crystal; space group; system; functional; average lateral strain [%]
YCuCoP2; I-4m2; -3% uniaxial strain along [001]; DFT-PBE; 0.996
hexagonal ordered W₀.₂₅Mo₀.₇₅Te₂; P-6m2, no. 187; +2% uniaxial strain along [0001]; rev-vdW-DF2; -0.124
tetragonal LaAlO₃ (lanthanum aluminate); I4/mcm, no. 140; +3% uniaxial strain along [001]; DFT-PBE; -0.828
Pb2TiNbO6; P4/mmm; -4.5% uniaxial strain along [110]; DFT-PBEsol; 1.600
tetragonal Co₂MnPd; P4mm, no. 99; -0.75% uniaxial strain along [001]; DFT-PBE; 0.364
La3Ti2N3O4; I-4m2; -1% uniaxial strain along [110]; DFT-PBE; 0.288
hexagonal GaInO₆Y₂; P-6m2, no. 187; +2% uniaxial strain along [1-100]; DFT-PBEsol; -0.692
4H-silicon carbide; -; +3% uniaxial strain along [0001]; DFT-PBE; -0.222
CuS; P42/mmc; +1.5% uniaxial strain along [110]; DFT-r2SCAN; -0.759
wurtzite gallium nitride; -; +1% uniaxial strain along [1-100]; DFT-PBE; -0.228
wurtzite aluminum antimonide; P6₃mc, no. 186; -0.75% uniaxial strain along [0001]; DFT-r2SCAN; 0.141
tetragonal Ni₂Sc₂Sn; P4/mbm, no. 127; +0.75% uniaxial strain along [001]; DFT-PBE; -0.253
rhombohedral C₅Si₃Ti₂; R3m, no. 160; +0.8% uniaxial strain along [1-100]; DFT-r2SCAN; -0.169
rhombohedral CHf₅N₄; R-3m, no. 166; +0.75% uniaxial strain along [1-100]; DFT-PBE; -0.200
hexagonal ZrN (zirconium nitride); P6₃/mmc, no. 194; +0.5% uniaxial strain along [0001]; DFT-r2SCAN; -0.089
rhombohedral ordered Hf₀.₄Ti₀.₆N; R-3m, no. 166; -1% uniaxial strain along [0001]; DFT-PBEsol; 0.291
MoVS2Te2; P3m1; +1.5% uniaxial strain along [1-100]; PBE+D3(BJ); -0.271
rhombohedral AgTaO₃ (silver tantalate); R-3c, no. 167; +0.75% uniaxial strain along [0001]; DFT-PBEsol; -0.269
tetragonal AuIn; P4/mmm, no. 123; +3% uniaxial strain along [001]; DFT-PBE; -0.922
rhombohedral ordered Mg₀.₄Cd₀.₆Te; R3m, no. 160; -1% uniaxial strain along [0001]; DFT-r2SCAN; 0.287
trigonal MoSTaTe₃; P3m1, no. 156; -3.6% uniaxial strain along [1-100]; rev-vdW-DF2; 0.702
trigonal C₄Si₃Ti; P3m1, no. 156; -4.5% uniaxial strain along [11-20]; DFT (LDA); 0.887
trigonal BGaP₂; P3m1, no. 156; +2% uniaxial strain along [0001]; DFT-PBE; -0.255
CdHgTe2; P3m1; +0.5% uniaxial strain along [11-20]; DFT-PBEsol; -0.180